formula, space group, case, theory, result
alpha-quartz SiO2, P3221, "Re on Si's site, charge 0, spin 1/2, about C2 symmetry", PBEsol on HSE06 geometries, N↑ − N↓ summed over all O atoms 0.28 electrons; N↑ − N↓ summed over all Re atoms 0.69 electrons; N↑ − N↓ summed over all Si atoms 0.03 electrons
anatase TiO2, I4_1/amd, "substitutional vanadium on the titanium site, charge state -1, spin S = 1, roughly C2v local symmetry", DFT-HSE06, N↑ − N↓ summed over all O atoms 0.08 electrons; N↑ − N↓ summed over all Ti atoms 0.12 electrons; N↑ − N↓ summed over all V atoms 1.80 electrons
baddeleyite (ZrO2), -, "substitutional titanium on the zirconium site (Ti_Zr), defect charge -1, electron spin 1/2, point symmetry ~C1", r2SCAN on HSE06 geometries, N↑ − N↓ summed over all O atoms 0.08 electrons; N↑ − N↓ summed over all Ti atoms 0.87 electrons; N↑ − N↓ summed over all Zr atoms 0.05 electrons